Crystal & Space group & System & Theory & Result \\
\hline
SrMgInSn2 & No. 119 & 119Sn Mössbauer spectrum & r2SCAN & Sn isomer shift relative to CaSnO3 or SnO2 2.23 mm/s; Mössbauer quadrupole splitting of tin 1.45 mm/s; zz component of the Sn electric-field-gradient tensor in its principal axis system -16.4 ×10²¹ V/m²; quadrupole asymmetry parameter for tin 0.65 \\
Fr2TlF4 & No. 139 & - & r2SCAN & R at λ = 450 nm 5 %; R at λ = 550 nm 3 %; R at λ = 633 nm 3 %; R at λ = 650 nm 3 % \\
10H-ZnS & P63mc & - & r2SCAN & second-order elastic constant C11 130 GPa; second-order elastic constant C12 59.8 GPa; second-order elastic constant C13 45.1 GPa; second-order elastic constant C33 146 GPa; second-order elastic constant C44 30.8 GPa \\
Ba2ZnCl6 & No. 14 & - & HSE06 & computed direct gap Eg^dir 6.07 eV; computed band gap including spin-orbit coupling 6.06 eV \\